ωB97M-V//ωB97X-D3(BJ) gives the gas-phase dissociation InCl2(OSiMe3)⁺ → InCl(OSiMe3)⁺ + Cl (remark: not checked against measurements) a dissociation energy (T = 0 K) of 2.10 eV.
ωB97M-V//ωB97X-D3(BJ) gives the gas-phase dissociation Ti(OMe)4(OH2)⁺ → Ti(OMe)4 + H2O⁺ (remark: not checked against measurements) a dissociation energy (T = 0 K) of 4.46 eV.
ωB97M-V//ωB97X-D3(BJ) predicts that the MoBr<sub>2</sub>(CO)<sub>3</sub> + CO⁺ product channel in the gas-phase dissociation of MoBr<sub>2</sub>(CO)<sub>4</sub>⁺ (remark: not checked against measurements; a ground state's spin is unsure) has a dissociation energy (T = 0 K) of 7.40 eV.
ωB97M-V//ωB97X-D3(BJ) predicts that SiCl<sub>2</sub>(C<sub>2</sub>H<sub>4</sub>)⁺ → Cl⁺ + SiCl(C<sub>2</sub>H<sub>4</sub>) in the gas phase (remark: not checked against measurements) has a dissociation energy (T = 0 K) of 9.02 eV.